First-principles data

| formula | space group | method | E_form [eV per atom] |
|---|---|---|---|
| LaNiO2 | P4/mmm | r2SCAN+D4 | -2.49 |
| Bi12GeO20 | I23 | revPBE | -1.12 |